Computed values

| Crystal | Space group | Theory | Remark | ρλ along the a axis at constant λ [×10⁻¹⁶ Ω m²] | ρλ along the b axis at constant λ [×10⁻¹⁶ Ω m²] | (ρ₀λ)_c, constant mean free path [×10⁻¹⁶ Ω m²] | ρλ averaged over directions at constant λ [×10⁻¹⁶ Ω m²] |
|---|---|---|---|---|---|---|---|
| LuAlSi | Cmcm | RPBE | not checked against measurements | 12.6 | 29.7 | 21.3 | 18.7 |
| Ta3B4 | Immm | LAK | not checked against measurements | 8.96 | 11.2 | 12.8 | 10.8 |
| Pt3Ge2 | Cmcm | r2SCAN meta-GGA | not checked against measurements; the lattice has imaginary phonons at 295 K in one or more functionals | 9.17 | 16.6 | 16.4 | 13.0 |